DFT results

Task: estimate the HSE06 hybrid DFT result for Y4BiSb2As (P2/m).
Answer: calculated band-gap energy 0.00 eV

Task: estimate the GW (G0W0@r2SCAN) result for SrIr2P2 (P3221).
Answer: calculated band-gap energy 0.48 eV

Q: What does r2SCAN meta-GGA give for Mg6Ir5Cu (Cmmm)?
A: The V/N is 14.8 Å^3/atom.

Q: What does r2SCAN meta-GGA give for MnRuZn2 (I4/mmm)?
A: The V/N is 13.7 Å^3/atom.